First-principles data

Crystal & Symmetry & Functional & Result \\
\hline
V$_5$Ni & P6$_3$/mmc & GGA-PBEsol & volume 13 Å³/atom \\
AuInGeS$_4$ & I$\bar{4}$ & HSE06 hybrid DFT & calculated smallest direct gap 2.130 eV \\